compound & space group & system & functional & remark & surface energy [J/m2] \\
\hline
trigonal VHfNbC₃ & P3m1, No. 156 & (112̄0)-oriented surface, t_film = 4.7 Å & HSE06 & doubtful: it includes the strain energy of another functional's geometry & 3.52 \\
rhombohedral InGa₄As₂Sb₃ & R3m, No. 160 & (112̄0)-oriented surface, t_film = 8.5 Å & HSE06 & doubtful: it includes the strain energy of another functional's geometry & 0.51 \\
VNbO4 & C2/m & (001) surface, 12.5 Å film & PBEsol & - & 0.78 \\
Pt2AuZn6 & C2/m & (010) surface, 7.6 Å film & PBEsol & - & 1.43 \\
monoclinic Fe₂Pd₈Sb & C2/m, No. 12 & (001)-oriented surface, t_film = 11.8 Å & PET-OMat-S (machine-learned potential) & - & 1.64 \\
Zr2Zn3 & Cmcm & (001) surface, 4.2 Å film & MACE-MPA-0 (machine-learned potential) & - & 1.30 \\
monoclinic ZrNbNiP & P2₁/m, No. 11 & (010)-oriented surface, t_film = 7.1 Å & HISS & doubtful: it includes the strain energy of another functional's geometry & 2.57 \\
Al2NP & R3m & (11-20) surface, 3.5 Å film & r²SCAN & - & 0.48 \\